Compound; System; Method; Remark; O K-edge absorption cross section at the 1st of 2 peaks [Mb]; O K-edge XANES peak height (absolute cross section, 2nd of 2 peaks) [Mb]
a-InGaZnO₄ (low density, 5.53 g/cc); O atom (neighbours Ga at 1.86 Å (which has 4 O), Zn at 1.93 Å (4 O), In at 2.05 Å (5 O)), quenched structure 3, no defects, broadening of 1 eV, energy axis shifted so the ZnO peak matches experiment; r2SCAN with a full core hole; "not checked against measurements; a learned potential made the glass"; 0.93; 0.38